Calculations on tetragonal In$_3$SbP$_2$ [I$\bar{4}$m2, No. 119] with PBE (remark: doubtful) yield an elastic stiffness constant C$_{44}$ of 30.42 GPa, a Poisson's ratio (Voigt–Reuss–Hill average) of 0.323, an empirically estimated Vickers hardness of 3.007 GPa, a longitudinal wave speed c$_L$ in a polycrystal of 3.928 km s⁻¹, a speed of sound (shear waves, polycrystal) of 2.009 km s⁻¹ and a Debye temperature from elastic wave velocities of 216.6 K.
Calculations on rhombohedral ordered CdSe$_{0.5}$Te$_{0.125}$S$_{0.375}$ [R3m, No. 160] with Stillinger-Weber (force field) yield an elastic stiffness constant C$_{44}$ of 30.05 GPa, a highest zone-center phonon frequency of the computed cell of 353.9 cm^-1 and a mixing energy relative to Cd$_2$SeTe and Cd$_2$SeS in the R3m structure of 8.579 meV/atom.
Calculations on rhombohedral ordered AgAl$_{0.25}$Ga$_{0.75}$O$_2$ [R$\bar{3}$m, No. 166] with PBEsol yield an elastic stiffness constant C$_{44}$ of 17.11 GPa, a mixing energy relative to AgGaO$_2$ and AgAlO$_2$ in the R$\bar{3}$m structure of 4.561 meV/atom and a Poisson's ratio (Voigt–Reuss–Hill average) of 0.352.
Calculations on rhombohedral ScSbSeTe$_2$ [R3m, No. 160] with PET-OMat-S+D3(BJ) (machine-learned potential) yield an elastic stiffness constant C$_{44}$ of 19.00 GPa and a Poisson's ratio (Voigt–Reuss–Hill average) of 0.258.
Calculations on Co2Ag [I4/mmm] with EAM (force field) yield an elastic stiffness constant C$_{44}$ of 78.12 GPa, a Poisson's ratio (Voigt–Reuss–Hill average) of 0.348, a longitudinal wave speed c$_L$ in a polycrystal of 4.849 km s⁻¹, a speed of sound (shear waves, polycrystal) of 2.340 km s⁻¹ and a Debye temperature from elastic wave velocities of 330.2 K.
With MACE-MPA-0+D3(BJ) (machine-learned potential), we obtain for tetragonal ordered InP$_{0.4}$As$_{0.4}$Sb$_{0.2}$ [I$\bar{4}$m2, No. 119] an elastic stiffness constant C$_{44}$ of 30.81 GPa, a Poisson's ratio (Voigt–Reuss–Hill average) of 0.341, an empirically estimated Vickers hardness of 3.224 GPa, a longitudinal wave speed c$_L$ in a polycrystal of 4.096 km s⁻¹, a speed of sound (shear waves, polycrystal) of 2.014 km s⁻¹ and a Debye temperature from elastic wave velocities of 220.1 K.
Calculations on hexagonal AlVC$_2$ [P6$_3$mc, No. 186] with PET-OMat-S (machine-learned potential) yield an elastic stiffness constant C$_{44}$ of 68.54 GPa.
With PET-MAD-S 1.6 (machine-learned potential), we obtain for trigonal CaAlAs [P3m1, No. 156] an elastic stiffness constant C$_{44}$ of 37.29 GPa, a Poisson's ratio (Voigt–Reuss–Hill average) of 0.245, a longitudinal wave speed c$_L$ in a polycrystal of 5.330 km s⁻¹, a speed of sound (shear waves, polycrystal) of 3.096 km s⁻¹ and a Debye temperature from elastic wave velocities of 352.9 K.
With MEAM (force field), we obtain for trigonal MnFeNi [P3m1, No. 156] an elastic stiffness constant C$_{44}$ of 43.63 GPa and a Poisson's ratio (Voigt–Reuss–Hill average) of 0.349.
With PET-OMat-S (machine-learned potential), we obtain for rhombohedral GaAlB$_3$N$_5$ [R3m, No. 160] an elastic stiffness constant C$_{44}$ of 146.8 GPa.
Calculations on rhombohedral ordered In$_{0.5}$Ga$_{0.5}$S$_{0.5}$Se$_{0.5}$ [R3m, No. 160] with PET-MAD-S 1.6+D3(BJ) (machine-learned potential) yield an elastic stiffness constant C$_{44}$ of 10.98 GPa.
Calculations on Sn8Sb4BrCl3 [R-3m] with MACE-MPA-0 (machine-learned potential) yield an elastic stiffness constant C$_{44}$ of 8.71 GPa, a highest zone-center phonon frequency of the computed cell of 110.8 cm^-1 and a mixing energy relative to Sn$_2$SbCl and Sn$_2$SbBr in the R$\bar{3}$m structure of 1.090 meV/atom.
With r2SCAN+D3(BJ), we obtain for HgZnSeS [R3m] an elastic stiffness constant C$_{44}$ of 18.22 GPa, a Poisson's ratio (Voigt–Reuss–Hill average) of 0.354, a longitudinal wave speed c$_L$ in a polycrystal of 3.671 km s⁻¹, a speed of sound (shear waves, polycrystal) of 1.747 km s⁻¹ and a Debye temperature from elastic wave velocities of 203.3 K.
With PET-OMat-S (machine-learned potential), we obtain for tetragonal ordered In$_{0.4}$Ga$_{0.6}$P$_{0.2}$As$_{0.8}$ [I$\bar{4}$m2, No. 119] an elastic stiffness constant C$_{44}$ of 41.68 GPa, a Poisson's ratio (Voigt–Reuss–Hill average) of 0.258, an empirically estimated Vickers hardness of 4.882 GPa, a longitudinal wave speed c$_L$ in a polycrystal of 4.443 km s⁻¹, a speed of sound (shear waves, polycrystal) of 2.539 km s⁻¹ and a Debye temperature from elastic wave velocities of 285.4 K.
With PET-MAD-S 1.6 (machine-learned potential), we obtain for rhombohedral Zr$_3$CN [R3c, No. 161] an elastic stiffness constant C$_{44}$ of 107.9 GPa and a Poisson's ratio (Voigt–Reuss–Hill average) of 0.230.
With Stillinger-Weber (force field), we obtain for rhombohedral ordered Hg$_{0.6}$Zn$_{0.4}$Se$_{0.2}$Te$_{0.8}$ [R3m, No. 160] an elastic stiffness constant C$_{44}$ of 15.67 GPa.
Calculations on Cd2AsCl [P3m1] with PET-MAD-S 1.6 (machine-learned potential) yield an elastic stiffness constant C$_{44}$ of 6.79 GPa, a Poisson's ratio (Voigt–Reuss–Hill average) of 0.352, a longitudinal wave speed c$_L$ in a polycrystal of 3.091 km s⁻¹, a speed of sound (shear waves, polycrystal) of 1.476 km s⁻¹ and a Debye temperature from elastic wave velocities of 160.2 K.
Calculations on rhombohedral ordered Mg$_{0.5}$Zn$_{0.5}$SiO$_3$ [R3, No. 146] with MACE-MPA-0 (machine-learned potential) yield an elastic stiffness constant C$_{44}$ of 55.94 GPa and a Poisson's ratio (Voigt–Reuss–Hill average) of 0.285.
With PET-MAD-S 1.6 (machine-learned potential), we obtain for tetragonal Th$_2$Ag [I4/mcm, No. 140] an elastic stiffness constant C$_{44}$ of 22.81 GPa, a Poisson's ratio (Voigt–Reuss–Hill average) of 0.346, a longitudinal wave speed c$_L$ in a polycrystal of 3.042 km s⁻¹, a speed of sound (shear waves, polycrystal) of 1.476 km s⁻¹ and a Debye temperature from elastic wave velocities of 162.8 K.
With PBEsol, we obtain for trigonal Ga$_3$PAsSb [P3m1, No. 156] (remark: doubtful) an elastic stiffness constant C$_{44}$ of 34.28 GPa, a Poisson's ratio (Voigt–Reuss–Hill average) of 0.258, an empirically estimated Vickers hardness of 5.677 GPa, a longitudinal wave speed c$_L$ in a polycrystal of 4.751 km s⁻¹, a speed of sound (shear waves, polycrystal) of 2.714 km s⁻¹ and a Debye temperature from elastic wave velocities of 312.6 K.
Calculations on tetragonal ordered Hf$_{0.5}$Zr$_{0.5}$Ge$_{0.5}$Si$_{0.5}$O$_4$ [I$\bar{4}$, No. 82] with SevenNet-l3i5+D3(BJ) (machine-learned potential) yield an elastic stiffness constant C$_{44}$ of 75.05 GPa, a highest zone-center phonon frequency of the computed cell of 826.6 cm^-1, a mixing energy relative to Zr$_2$GeSiO$_8$ and Hf$_2$GeSiO$_8$ in the I$\bar{4}$ structure of 1.814 meV/atom, a Poisson's ratio (Voigt–Reuss–Hill average) of 0.329, a longitudinal wave speed c$_L$ in a polycrystal of 7.183 km s⁻¹ and a speed of sound (shear waves, polycrystal) of 3.624 km s⁻¹.
Calculations on trigonal Ti$_2$InN$_3$ [P$\bar{3}$m1, No. 164] with SevenNet-0 (machine-learned potential) yield an elastic stiffness constant C$_{44}$ of 108.1 GPa.
With PET-OMat-S (machine-learned potential), we obtain for rhombohedral TaSiC$_2$ [R3m, No. 160] an elastic stiffness constant C$_{44}$ of 54.26 GPa, a Poisson's ratio (Voigt–Reuss–Hill average) of 0.301, a longitudinal wave speed c$_L$ in a polycrystal of 6.312 km s⁻¹, a speed of sound (shear waves, polycrystal) of 3.368 km s⁻¹ and a Debye temperature from elastic wave velocities of 483.9 K.
Calculations on PbSn4Se5 [I4/mmm] with PBEsol yield an elastic stiffness constant C$_{44}$ of 17.13 GPa, a Poisson's ratio (Voigt–Reuss–Hill average) of 0.266, a longitudinal wave speed c$_L$ in a polycrystal of 3.811 km s⁻¹, a speed of sound (shear waves, polycrystal) of 2.151 km s⁻¹ and a Debye temperature from elastic wave velocities of 238.3 K.
With PET-OMAD-S (machine-learned potential), we obtain for tetragonal ordered Hf$_{0.5}$Zr$_{0.5}$Al$_3$ [I4mm, No. 107] an elastic stiffness constant C$_{44}$ of 77.38 GPa.
Calculations on rhombohedral CdGa$_2$O$_4$ [R3m, No. 160] with GFN1-xTB (tight binding) yield an elastic stiffness constant C$_{44}$ of 7.30 GPa, a highest zone-center phonon frequency of the computed cell of 591.7 cm^-1, a Poisson's ratio (Voigt–Reuss–Hill average) of 0.397, a longitudinal wave speed c$_L$ in a polycrystal of 3.436 km s⁻¹, a speed of sound (shear waves, polycrystal) of 1.418 km s⁻¹ and a Debye temperature from elastic wave velocities of 201.1 K.
Calculations on hexagonal Zr$_3$SiC$_4$ [P6$_3$mc, No. 186] with PET-OMat-S (machine-learned potential) yield an elastic stiffness constant C$_{44}$ of 79.31 GPa and a highest zone-center phonon frequency of the computed cell of 723.7 cm^-1.
With PET-OMAD-S (machine-learned potential), we obtain for rhombohedral ordered Cd$_{0.6}$Hg$_{0.2}$Zn$_{0.2}$Te [R3m, No. 160] an elastic stiffness constant C$_{44}$ of 12.64 GPa.
Calculations on tetragonal FeCo$_2$Pd [P4mm, No. 99] with PET-OMat-S (machine-learned potential) yield an elastic stiffness constant C$_{44}$ of 95.07 GPa.
With PET-OMat-S (machine-learned potential), we obtain for trigonal EuIn$_2$Bi$_2$ [P$\bar{3}$m1, No. 164] an elastic stiffness constant C$_{44}$ of 13.91 GPa.
With SevenNet-0 (machine-learned potential), we obtain for trigonal Si$_3$GeSn$_2$ [P3m1, No. 156] an elastic stiffness constant C$_{44}$ of 2.12 GPa.
With MACE-MPA-0 (machine-learned potential), we obtain for trigonal ordered In$_{0.5}$Al$_{0.375}$Ga$_{0.125}$P [P3m1, No. 156] an elastic stiffness constant C$_{44}$ of 32.68 GPa, a highest zone-center phonon frequency of the computed cell of 389.1 cm^-1, a mixing energy relative to InGaP$_2$ and InAlP$_2$ in the P3m1 structure of 0.533 meV/atom, a Poisson's ratio (Voigt–Reuss–Hill average) of 0.300, an empirically estimated Vickers hardness of 5.467 GPa and a longitudinal wave speed c$_L$ in a polycrystal of 5.791 km s⁻¹.